{"compound": "Cu2LiSbS4", "space_group": "No. 121", "method": "r2SCAN meta-GGA", "Cu–S nearest-neighbor distance [Å]": 2.30, "Sb–S nearest-neighbor distance [Å]": 2.40, "Li–S nearest-neighbor distance [Å]": 2.44}
{"compound": "La4CuAl", "space_group": "P21/m", "method": "r2SCAN meta-GGA", "La–Cu nearest-neighbor distance [Å]": 2.79, "La–Al nearest-neighbor distance [Å]": 3.25}
{"compound": "ScAgSrTe3", "space_group": "No. 63", "method": "r2SCAN+rVV10", "Ag–Te nearest-neighbor distance [Å]": 2.74, "Sc–Te nearest-neighbor distance [Å]": 2.99, "Sr–Te nearest-neighbor distance [Å]": 3.33}
{"compound": "Mg2PtAu", "space_group": "P4/mmm", "method": "r2SCAN meta-GGA", "Mg–Pt nearest-neighbor distance [Å]": 2.73, "Mg–Au nearest-neighbor distance [Å]": 2.84}
{"compound": "Zn2Ti5", "space_group": "No. 12", "method": "r2SCAN meta-GGA", "Ti–Zn nearest-neighbor distance [Å]": 2.68}
{"compound": "Mn7Co", "space_group": "Im-3m", "method": "r2SCAN meta-GGA", "Mn–Co nearest-neighbor distance [Å]": 2.62, "nearest-neighbour spacing d(Mn–Mn) [Å]": 2.62}
{"compound": "Cu2PdMg", "space_group": "No. 123", "method": "r2SCAN meta-GGA", "nearest-neighbour spacing d(Cu–Cu) [Å]": 2.64, "Mg–Pd nearest-neighbor distance [Å]": 2.64}
{"compound": "FeZn4Se5", "space_group": "No. 8", "method": "r2SCAN meta-GGA", "Fe–Se nearest-neighbor distance [Å]": 2.44, "Zn–Se nearest-neighbor distance [Å]": 2.45}
{"compound": "Ga8AuPd2", "space_group": "No. 12", "method": "r2SCAN meta-GGA", "nearest-neighbour spacing d(Ga–Ga) [Å]": 2.44, "Au–Ga nearest-neighbor distance [Å]": 2.60, "Pd–Ga nearest-neighbor distance [Å]": 2.64}
{"compound": "Pb2HgO6S", "space_group": "No. 2", "method": "r2SCAN+rVV10", "S–O nearest-neighbor distance [Å]": 1.48, "Hg–O nearest-neighbor distance [Å]": 2.00, "Pb–O nearest-neighbor distance [Å]": 2.23}
{"compound": "GdKFr2I6", "space_group": "No. 225", "method": "r2SCAN+rVV10", "Gd–I nearest-neighbor distance [Å]": 3.02, "K–I nearest-neighbor distance [Å]": 3.27, "Fr–I nearest-neighbor distance [Å]": 4.45}
{"compound": "CuHP2O6", "space_group": "No. 15", "method": "r2SCAN+rVV10", "H–O nearest-neighbor distance [Å]": 1.19, "P–O nearest-neighbor distance [Å]": 1.48, "Cu–O nearest-neighbor distance [Å]": 1.85}